DFT-PBEsol gives (0001) cleavage with He occupying interstitial sites on the fracture plane in hexagonal Co (space group P6_3/mmc) (4.78 He atoms/nm² (1 per 4 primitive surface cells), charge-neutral supercell, cleaved between atomic layers 1.98 Å apart, He on the relaxed cleavage surface) (remark: the guest has left the surface) a Bader charge of He of 0.00 e and a magnetic moment of He of 0.00 μB.
r2SCAN+rVV10//rev-vdW-DF2 predicts that HCOOH* → HCOO* + H* on ethylbenzene-precovered Ru(10-15) (1.8 molecules/nm²) (1.69 nm² cell, PhEt: ethylbenzene) (remark: the same calculation in rev-vdW-DF2 missed its lab check on clean surfaces' barriers; the clean surface's cell may differ in width) has an energy of the transition state less that on the clean surface, both relative to the gas of 0.10 eV.
one-shot HSE06 on r2SCAN+rVV10 orbitals and geometries gives a free-standing (001) film of 6 cation layers cut from antipolar orthorhombic (Pbca) ZrO2 (indexed on a 10.1 × 5.3 × 5.1 Å cell, at +3% biaxial strain, bare) (remark: not checked against measurements; it may have no barrier to the lower form; only metastable) a surface energy (mean of both faces, relative to the equally strained crystal) of 1.35 J/m² and an energy relative to the bulk monoclinic (P21/c) phase without strain of 547.7 meV per cation.
r2SCAN+rVV10 gives an O atom (in C8H10O2Ru; bonded to C) of the adsorbed product of the step Ru(dmbd)(CO)3 → Ru(dmbd)(CO)2* + CO (dmbd = 2,3-dimethylbutadiene) on hydroxylated monoclinic HfO2(-111), with 2.3 terminal OH and 2.3 bridging OH per nm² (coverage 0.76 per nm²) (remark: the product may have lower forms) a bond length O-C of 1.15 Å and a height above the adsorbate-free surface's top heavy atom of 3.2 Å.
DFT (r2SCAN) predicts that the V_O+H complex in a-InAlO with In:Al = 2:1 (averaged across sites) (remark: a learned potential made the glass; not checked against measurements) has a reaction energy per H of filling the vacancy from H2 gas (negative if favourable) (charge 0 when empty and +1 when filled, Fermi level at the conduction band minimum) of -0.49 eV and a reaction energy per H of filling the vacancy from H2 gas (negative if favourable) (charge +2 when empty and +1 when filled, Fermi level at the conduction band minimum) of -0.04 eV.
harmonic transition-state theory on r2SCAN+rVV10//rev-vdW-DF2 gives the reaction HCO* → CH* + O* on Ir(100) (remark: the same calculation in rev-vdW-DF2 missed its lab check on barriers) a log10 of the forward rate constant in s⁻¹ (200 °C) of 6.2, a log10 of the forward rate constant in s⁻¹ (300 °C) of 7.4, a log10 of the forward rate constant in s⁻¹ (400 °C) of 8.3 and a log10 of the backward rate constant in s⁻¹ (300 °C, per site at unit coverages) of 3.8.
DFT-PBEsol predicts that the band of the rock of CH3 bonded to N (mixed with the antisymmetric N-C stretch of CH3 bonded to N; the 2nd highest in wavenumber of 3 such; 2 modes per cell) at the reacting site after the step N-H* + HfCp(NMe2)3 → N-Hf(C5H5)(NMe2)2* + HNMe2 on β-Si3N4(0001) with 6.0 NH2 and 6.0 NH per nm² (1.5 nm² cell) (remark: such values missed their lab check in r2SCAN+rVV10; the product may have lower forms) has a harmonic wavenumber (intensity-weighted mean) of 1104 cm-1.
rev-vdW-DF2//r2SCAN+rVV10 predicts that the ligand transfer O* + CF4 → O-CF3* + F*, which hands F to a top Mg atom (originally bonded to 5 O) on bare MgO(100) (1.41 nm² cell) (remark: not checked against measurements) has an activation barrier (from the adsorbed state) of 2.16 eV, a transition-state energy (relative to the separated reactants) of 2.00 eV, a reverse barrier of 2.47 eV and an overall barrier (largest rise from any state to a later one) of 2.16 eV.
rev-vdW-DF2 gives an ordered monolayer of the amine C10H6F17N (R-NH2 → RNH2*, R = 1H,1H,2H,2H-perfluorodecyl) on clean RuAl(110) surface (3.19 molecules/nm², 2 per cell) (remark: this kind of calculation missed its lab check; r2SCAN+rVV10's magnetism here may be an artefact; such changes were mostly too negative) a change in work function on coating of -1.08 eV.
PBEsol ΔSCF on r2SCAN+rVV10 geometries predicts that an I atom (bonded to 3 Mo of the surface; one of 4 alike) of reacted SiI4 (split into Si (on Mo) and 4 × I (on Mo)) on adsorbate-free Mo(110) (surface concentration Γ = 0.89 nm⁻²) (remark: not checked against measurements; other products may be lower) has a core-level I 3d5/2 binding-energy shift (relative to I bonded to Si in gaseous SiI4, after adding the adsorbate-free surface's work function) of -1.66 eV.
ωB97M-V/C-PCM//B3LYP-D4 gives the aqueous cleavage of the Si-O bond of SiF3-OAl(OH)2(H2O) (a cluster model of a silicate of Al) by H3PO4 (3 further explicit waters, etchant at 1 mol/L, associative path) (remark: this method missed its lab check; the change with temperature is unreliable; the metal has fewer neighbors than in many solids, so may react far more easily than its film; the metal may hold too few waters; forms with a further bridge, which can be much lower, were left out) a log10 of the Eyring rate per bond in s⁻¹ (80 °C, 1 mol/L of etchant) of 5.9 and a log10 of the Eyring rate per bond in s⁻¹ (160 °C, 1 mol/L of etchant) of 6.6.
optB88-vdW on rev-vdW-DF2 geometries predicts that an ordered monolayer of the alkyne C8H6 (Ge-H* + R-C≡CH → Ge-CH=CHR*, R = phenyl) on H-capped Ge(111) (every first-layer Ge bearing a single H) (4.81 molecules/nm², 2 per cell) (remark: not checked against measurements) has a reaction energy per molecule (from the uncoated surface and the gas, negative if favourable) of -2.37 eV.
LAK on r2SCAN geometries gives an O atom (bonded to 4 In; 2.63 Å from the defect) at an O vacancy (charge 0; the missing O was bonded to 3 In and 1 Ga; nearest metals In at 1.9 Å, In at 2.1 Å, In at 2.3 Å, Ga at 2.9 Å and Zn at 3.3 Å) in amorphous In-Ga-Zn-O (In:Ga:Zn = 3:1:2) (remark: such values missed their lab check; a learned potential made the glass) a quadrupole coupling C_Q of ¹⁷O of 4.36 MHz.
DFT (r2SCAN) predicts that an In atom (neighbours O at 2.08, 2.12, 2.17, 2.20, 2.21 and 2.62 Å; nearest metal Ga at 3.13 Å; 2.52 Å from the defect) at an O vacancy (charge +2; the missing O was bonded to 3 In and 1 Ga; nearest metals In at 2.4 Å, Ga at 2.5 Å, In at 2.5 Å, In at 2.6 Å and Ga at 3.3 Å) in amorphous In-Ga oxide (In:Ga = 2:1) (remark: such values missed their lab check, which had only other elements; a learned potential made the glass; includes a lasting rearrangement of the glass) has a quadrupole coupling C_Q of ¹¹⁵In of 284 MHz and a field-gradient asymmetry η of 0.35.
r2SCAN+rVV10 on rescaled r2SCAN geometries gives the bound O–vacancy pair, with the vacancy on the C site, in cubic VC (space group Fm-3m) (relative to the defect-free crystal, O adjacent to 6 V, H2O as O source and H2 as by-product, pure C as reservoir for the removed C) (remark: not checked against measurements; run without spin, though r2SCAN would give the crystal moments) a solution energy (without zero-point energy) of -0.99 eV and a solution energy (with zero-point energy from r2SCAN) of -1.23 eV.
optB88-vdW//rev-vdW-DF2 gives Ni(CH2CHCH2)2 adsorbed on Si-terminated NiSi2(111) precovered with 2.6 N(CH3)2 per nm² (1.15 nm² cell) (remark: the same calculation in rev-vdW-DF2 missed its lab check on clean surfaces) an adsorption energy (negative if bound) of -2.27 eV and a change in adsorption energy from the clean surface (positive if weaker) of 0.72 eV.
PBEsol ΔSCF on HSE06 geometries predicts that an added O atom (bonded to 2 Si at 1.58 to 1.78 Å with an angle of 127°; 3.3 Å into the amorphous Si4O5N2 from the interface) at a Si dangling bond (backed by two N and one O) with added O (charge -1; 2.7 Å into the amorphous Si4O5N2 from the interface) in a stack of Si4O5N2/Si(001) (remark: atoms' shifts narrowly missed their lab check; one small model of the interface) has a core-level O 1s binding-energy shift (relative to the mean line inside the amorphous Si4O5N2 without the defect) of -2.16 eV, an initial-state part of the O 1s shift (relative to the mean line inside the amorphous Si4O5N2 without the defect) of -1.91 eV and a final-state (screening) part of the O 1s shift (relative to the mean line inside the amorphous Si4O5N2 without the defect) of -0.25 eV.
DFT (r2SCAN) gives an O atom (bonded to 3 In and 2 Zn at 2.09 to 2.48 Å) in amorphous In-Ga-Zn oxide (In:Ga:Zn = 3:2:1) (defect-free, quenched sample 5) (remark: such values missed their lab check; a learned potential made the glass) a quadrupole coupling C_Q of ¹⁷O of -2.88 MHz and a field-gradient asymmetry η of 0.17.
r2SCAN on HSE06 geometries predicts that a defect pair of a substitutional selenium dopant and a substitutional bismuth dopant in c-Si (charge 0, spin 1/2, about C3v symmetry, nucleus: Bi with 3 Si at 2.62 to 2.63 Å and 1 Se at 3.16 Å, part of the defect, 3.86 Å from the atom with the most spin) (remark: probably depends on the cell's size; rough, as it's sensitive to the k-mesh; the isotropic part lacks core polarization) has an isotropic ²⁰⁹Bi hyperfine coupling a of 245 MHz and an axial ²⁰⁹Bi hyperfine coupling b (A∥ = a + 2b) of 1.98 MHz.
PBE0-D3(BJ)/SMD//B3LYP-D4 gives rupture of the Si–O linkage of Si(OSiH3)2F-OSiH3 (a molecular model of SiO2) in water on attack by HO2⁻ (whose O–O linkage stays intact) (associative attack at 1 molar etchant, with 3 more water molecules included explicitly) (remark: this method missed its lab check; the change with temperature is unreliable; another of the molecules may react from a side branch more easily) a log10 of the Eyring rate per bond in s⁻¹ (80 °C, 1 mol/L of etchant) of 3.7.
hybrid DFT (HSE06) gives a near-interface Si dangling bond (three O neighbours) with an extra F, SiO2 on Si(001) model 2 (in the amorphous SiO2, 2.6 Å away from interface 1) (remark: one site in one model; its depth differs with its charge; the site was built around H, so may be tight; a lower structure may be missing; not checked against measurements) a binding energy (positive if bound) relative to interstitial F 5.4 Å into the amorphous SiO2 (Fermi level at the VBM of Si) of 4.46 eV.
LAK on r2SCAN geometries gives an O vacancy with one H 3.4 Å away (charge 0; as H on metal; the missing O was bonded to 1 Ga and 3 Zn; the metals nearest to the vacant site are Ga at 1.6 Å, Zn at 1.9 Å, Zn at 2.4 Å, Zn at 2.5 Å and Zn at 3.3 Å) in amorphous Ga-Zn oxide (Ga:Zn = 1:5) (remark: not checked against measurements; a learned potential made the glass; the structure isn't a minimum in HSE06; this form is never the stable one in HSE06) a standard deviation of the whole ESR pattern from In, Ga and H hyperfine splittings of 51.4 mT, a standard deviation of the whole ESR pattern from In, Ga and H hyperfine splittings (without the nucleus that adds most) of 0.2 mT and a participation ratio of the spin (as a share of a cell of about 150 atoms) of 0.053.
r2SCAN+rVV10 gives the reaction Si-O + H2S → Si-SH + H-O of one molecule with one Si-O bond in PSG with a cation fraction P/(P + Si) of 1/9 (model Si32P4O74) (transition structure for scission of a representative 1.62 Å bond in a 141° Si–O–Si bridge, target Si bound to 4 O, departing O to 2 Si) (remark: the glass is a bond-switching model; other bonds change too) an imaginary wavenumber with the rest of the glass held still of 621 cm-1, a distance from the attacked Si to the leaving O of 1.94 Å, a distance from the attacked Si to the molecule's S of 2.43 Å, a distance from the molecule's S to the transferred H of 1.66 Å and a distance from the leaving O to the transferred H of 1.21 Å.
HSE06 on r2SCAN geometries predicts that AlN (P63mc) with Sn on 2.78% of the Al sites (1.3×10²¹ cm⁻³) (periodic array of neutral dopants, at the undoped r2SCAN lattice, no spin-orbit coupling) (remark: not checked against measurements) has a calculated mean energy of the minority-spin impurity band in the gap (above the valence band edge) of 5.31 eV, a calculated bottom of the minority-spin impurity band in the gap (above the valence band edge) of 4.98 eV, a calculated top of the minority-spin impurity band in the gap (above the valence band edge) of 5.40 eV, a filling of the minority-spin impurity band in the gap of 0.0 %, a share on Sn of the minority-spin impurity band in the gap of 30 % and a share on Sn's neighbors of the minority-spin impurity band in the gap of 47 %.
LAK ΔSCF on r2SCAN geometries gives an O atom (of a hydroxyl; neighbours Ga at 1.89 Å (which has 4 O), Zn at 2.03 Å (4 O), Zn at 2.13 Å (5 O); H at 1.018 Å; 1.02 Å from the defect) at interstitial H (charge +1; as a hydroxyl; nearest metals Ga at 2.2 Å, Zn at 2.4 Å, Zn at 2.4 Å, Zn at 2.5 Å and In at 2.7 Å) in amorphous InGaZnO4 (cooled at 3 K/ps) (remark: a learned potential made the glass; without the cell's charged background, about 0.2 eV higher per unit of positive charge) a core-level O 1s binding-energy shift (relative to its element's mean in the defect-free film) of 1.12 eV.
DFT (r2SCAN) predicts that a hydrogen interstitial defect in alpha-quartz GeO2 (space group P3_121) (charge +1, C1 symmetry, local vibrational mode: the highest of 3, mainly a stretch of O-H) has a share of the mode's kinetic energy (on the defect's H) of 0.94, a share of the mode's kinetic energy (on an O 0.99 Å from the defect's H) of 0.06 and an angle of the motion from the c axis (for the defect's H) of 81 degrees.
hybrid DFT (HSE06) gives extra O atom at an interstitial site near the amorphous Al2O3/amorphous InGa3Zn2O8 interface (4.4 Å into the amorphous InGa3Zn2O8 from interface 1, bonded to 1 In + 2 O at charge +2, bonded to 1 Ga + 1 In + 1 Zn at charge -2, Fermi level at the VBM of amorphous InGa3Zn2O8, against O2 molecules) (remark: one site in one model; its depth differs with its charge; not checked against measurements) a formation energy (charge +2) of -1.40 eV and a formation energy (charge +1) of -0.30 eV.
harmonic transition-state theory on optB88-vdW//rev-vdW-DF2 gives breakdown of CHCHCHCHCH already adsorbed on Co/Si-terminated CoSi2(110) into CHCHCH* and C2H2* (remark: the same calculation in rev-vdW-DF2 missed its lab check on barriers) a log10 of the forward rate constant in s⁻¹ (200 °C) of 3.2, a log10 of the forward rate constant in s⁻¹ (300 °C) of 4.9, a log10 of the forward rate constant in s⁻¹ (400 °C) of 6.0 and a log10 of the backward rate constant in s⁻¹ (300 °C, per site at unit coverages) of -2.7.
DFT (r2SCAN) predicts that an O atom (bonded to 1 In and 2 Ga; 3.64 Å from the defect) at an O vacancy (charge +2; the missing O was bonded to 4 In; nearest metals In at 2.1 Å, In at 2.2 Å, In at 2.2 Å, In at 2.2 Å and Ga at 3.4 Å) in amorphous ternary oxide containing indium and gallium in a mole ratio of 1 to 1 (remark: such values missed their lab check; a learned potential made the glass) has a quadrupole coupling C_Q of ¹⁷O of 3.72 MHz and a field-gradient asymmetry η of 0.69.
ωB97M-V/C-PCM//B3LYP-D4 predicts that the H2O2-induced oxidation in water of the Ge–Si linkage in a Ge(SiH3)(OH)F–SiH3 cluster representing SiGe (reactants plus 3 explicit H2O, etchant conc. 1 M, multistep oxidative route) (remark: this method missed its lab check; the change with temperature is unreliable; rough, as its top isn't a saddle; ωB97M-V's barriers for Ge and SiGe are far above those from measured etch rates) has a log10 of the Eyring rate per bond in s⁻¹ (80 °C, 1 mol/L of etchant) of -0.8.
r2SCAN+rVV10 gives a C atom (in CH3; bonded to 3 H, and to Si of the surface) of reacted AlMe2Cl (split into CH3AlCl2 (with Cl from the slab, on Cl) and CH3 (on Si)) on Cl-terminated Si0.5Ge0.5(100)-(2×1) (one Cl per dimer atom) (surface concentration Γ = 0.82 nm⁻²) (remark: one random arrangement of the alloy; other products may be lower) a bond length C-H of 1.09 Å, a bond length C-Si (to the surface) of 1.86 Å and a height above the adsorbate-free surface's top heavy atom of -0.1 Å.
r2SCAN+rVV10 gives gallium-doped ZrO2, monoclinic P21/c polymorph, 6.25% cation-site substitution, 1.56% of O sites vacant as compensation (in-plane lattice fixed to the polar phase's (001) plane at +2% biaxial strain, most stable orientation of this phase, one Zr30Ga2O63 special quasirandom structure) a mean Bader charge of Ga of 2.00 e.